Compound; Symmetry; Theory; Result
In₃Te₄; P4̄3m; r2SCAN+rVV10; "electric field gradient Vzz at In 2.42 ×10²¹ V/m²; indium electric field gradient (EFG) asymmetry parameter 0.00; In quadrupolar coupling magnitude 45.2 MHz; highest In NQR frequency 7.53 MHz; electric field gradient Vzz at Te -21.1 ×10²¹ V/m²; tellurium electric field gradient (EFG) asymmetry parameter 0.00"
La₂PbBr₂; R3̄m; r2SCAN+rVV10; "electric field gradient Vzz at Pb -2.27 ×10²¹ V/m²; lead electric field gradient (EFG) asymmetry parameter 0.00; electric field gradient Vzz at La 3.48 ×10²¹ V/m²; lanthanum electric field gradient (EFG) asymmetry parameter 0.00; La quadrupolar coupling magnitude 17.3 MHz; highest La NQR frequency 3.72 MHz"
Cu₉Mg₂La; P6₃/mmc; r2SCAN; "electric field gradient Vzz at La 5.58 ×10²¹ V/m²; lanthanum electric field gradient (EFG) asymmetry parameter 0.00; La quadrupolar coupling magnitude 27.8 MHz; highest La NQR frequency 5.95 MHz; electric field gradient Vzz at Mg -0.02 ×10²¹ V/m²"
InCuMg₂; Amm2; r2SCAN; "electric field gradient Vzz at Cu 1.40 ×10²¹ V/m²; copper electric field gradient (EFG) asymmetry parameter 0.99; Cu quadrupolar coupling magnitude 7.43 MHz; highest Cu NQR frequency 4.28 MHz; electric field gradient Vzz at In 13.7 ×10²¹ V/m²; indium electric field gradient (EFG) asymmetry parameter 0.30"